[SCAN] Hf1 N3 Sc2 (P3̄m1), neutral interstitial carbon, cell size N_atoms = 24: density of states within about 0.4 eV of the Fermi energy = 0.178 states/eV per atom
[r2SCAN+rVV10] Ba2SrCr2O8 (R3m): density of states within about 0.4 eV of the Fermi energy = 0.388 states/eV per atom, electron spin polarization in an energy window around EF = 100 %, maximum local spin moment = 0.911 μB
[PBEsol] FeNi9Zn2 (P4/mmm), neutral Fe-on-Zn antisite, 48-atom cell: density of states within about 0.4 eV of the Fermi energy = 0.979 states/eV per atom, electron spin polarization in an energy window around EF = -35.98 %, total magnetic moment per cell = 28.95 μB, maximum local spin moment = 2.716 μB
[LAK] Au1 Co1 Cu1 N1 Ni1 (Pmmm): density of states within about 0.4 eV of the Fermi energy = 0.429 states/eV per atom, electron spin polarization in an energy window around EF = -52.43 %, maximum local spin moment = 1.913 μB
[HSE06] Nb1 Pd5 Zn1 (P4/mmm), neutral vacant zinc site, cell size N_atoms = 28: density of states within about 0.4 eV of the Fermi energy = 0.264 states/eV per atom
[r2SCAN] Co1 Ir1 Pd6 Zn8 (I4/mmm): density of states within about 0.4 eV of the Fermi energy = 0.343 states/eV per atom
[WC] Ge11 Pb1 Rh16 Si4 (Cm): density of states within about 0.4 eV of the Fermi energy = 0.447 states/eV per atom
[HSE06] Ge1 Si7 Ti3 W1 (P2), neutral germanium on the silicon site (site 7 of 7), cell size N_atoms = 36: density of states within about 0.4 eV of the Fermi energy = 0.228 states/eV per atom
[rev-vdW-DF2] Ta5As2P3 (P-6m2): density of states within about 0.4 eV of the Fermi energy = 0.189 states/eV per atom
[PBEsol] Co2 Fe1 In1 N1 (P4/mmm): density of states within about 0.4 eV of the Fermi energy = 1.004 states/eV per atom, electron spin polarization in an energy window around EF = -30.77 %, maximum local spin moment = 1.526 μB
[r2SCAN] Ba1 Mg2 Sn2 (P4/nmm): density of states within about 0.4 eV of the Fermi energy = 0.216 states/eV per atom
[r2SCAN+D3(BJ)] Ca2Pd2Ag (C2/m): density of states within about 0.4 eV of the Fermi energy = 0.325 states/eV per atom